1. cation-codoped polar orthorhombic ZrO₂ containing La (6.25% of cation sites) and Ta (6.25% of cation sites), ε = -2% (biaxial), (001) film, Zr₂₈La₂Ta₂O₆₄ SQS supercell, uniform P reversal along the tetragonal-mediated path: DFT-r2SCAN (remark: the same calculation in r2SCAN+rVV10 missed its lab check; real films switch at far lower fields) intrinsic coercive field from the path's steepest slope (forward) 7.7 MV/cm, intrinsic coercive field from the path's steepest slope (backward) 8.5 MV/cm